DFT results

* trigonal BiSb₅Te₆ (P3m1, #156): PBE+D3(BJ) cell parameter a 4.317 Å, c 23.43 Å, mass density 6.954 g/cc, mean distance to the closest neighbouring atom 3.032 Å, minimum first-shell coordination distance d_min of Te 3.011 Å, first-shell Te bond distance (max.) 3.399 Å
* tetragonal GeSb₂Se₄ (I4̄m2, #119), at a pressure of 4 GPa: PBEsol cell parameter a 5.546 Å, c 10.88 Å, mass density 6.274 g/cc, mean distance to the closest neighbouring atom 2.728 Å, minimum first-shell coordination distance d_min of Sb 2.773 Å, first-shell Sb bond distance (max.) 2.846 Å
* tetragonal SrInVO₄ (I4mm, #107), at a pressure of 2.5 GPa: r2SCAN (remark: doubtful: the cells may be in different spin or electronic states, so their differences needn't come from the stated change) cell parameter a 3.782 Å, c 12.58 Å, mass density 5.859 g/cc, mean distance to the closest neighbouring atom 2.064 Å, minimum first-shell coordination distance d_min of In 2.433 Å, first-shell In bond distance (max.) 2.713 Å
* orthorhombic TaNbZr₂Si₄ (Pmmm, #47), at a pressure of 2.5 GPa: PBEsol cell parameter a 3.685 Å, unit cell dimension b 4.617 Å, c 7.587 Å, mass density 7.315 g/cc, mean distance to the closest neighbouring atom 2.619 Å
* trigonal ZrHf₂SSe₅ (P3m1, #156), +0.5% axial strain in the [0001] direction: r2SCAN+rVV10 cell parameter a 3.743 Å, c 18.53 Å, mass density 6.465 g/cc, mean distance to the closest neighbouring atom 2.649 Å, minimum first-shell coordination distance d_min of Se 2.667 Å, first-shell Se bond distance (max.) 2.683 Å
* rhombohedral SnGe₂Si₂ (R3m, #160), at a pressure of 1 GPa: PBE cell parameter a 4.098 Å, c 50.21 Å, mass density 4.367 g/cc, mean distance to the closest neighbouring atom 2.454 Å
* monoclinic TaVO₅ (Pm, #6), at a pressure of 4.5 GPa: PBEsol cell parameter a 3.729 Å, unit cell dimension b 3.589 Å, c 6.235 Å, mass density 6.287 g/cc, mean distance to the closest neighbouring atom 1.815 Å, minimum first-shell coordination distance d_min of O 1.680 Å
* orthorhombic Cs₂PbZnBr₆ (Pmm2, #25): LDA cell parameter a 5.668 Å, unit cell dimension b 10.06 Å, c 5.898 Å, mass density 5.024 g/cc, mean distance to the closest neighbouring atom 2.813 Å, minimum first-shell coordination distance d_min of Cs 3.654 Å